Calculated properties

Compound; System; Theory; Remark; Result
CH₂C adsorbed on the Mo(111) surface; -; rev-vdW-DF2; -; "net adsorbate charge (Bader partitioning of the electron density) -1.12 e; ΔΦ_ads at an area of 1.2 nm² per adsorbate -0.05 eV; upper end of the adsorbate's harmonic vibrational spectrum 3015 1/cm"
N2 adsorbed on Si-terminated tetragonal MoSi2(112) precovered with 16.9 Si per nm²; 1.24 nm² cell; rev-vdW-DF2; "the surface itself rearranges; the layer rearranges into a lower form than its reference; the layer has a lower arrangement that the search missed"; "net adsorbate charge (Bader partitioning of the electron density) -0.03 e; Δφ on adsorption 0.00 eV; upper end of the adsorbate's harmonic vibrational spectrum 2341 1/cm"